First-principles data

## (Mg, Sb) co-doped rutile TiO2 with 1 Mg and 2 Sb on Ti sites in 16 formula units, lowest-energy configuration in the search, zero-stress geometry, symmetry Cm
r2SCAN+rVV10 results
remark: not checked against measurements; the rutile cell can't hold a distortion that may lower it; its symmetry isn't settled
effective coordination number (ECN) of antimony: 6
largest antimony shift from the ideal position: 0.05 Å
average Mg bond length: 2.030 Å
shortest bond distance involving magnesium: 2.020 Å
effective coordination number (ECN) of magnesium: 6
largest magnesium shift from the ideal position: 0.02 Å